TaTiC2 (P4/mmm) | LDA | formation energy -0.87 eV per atom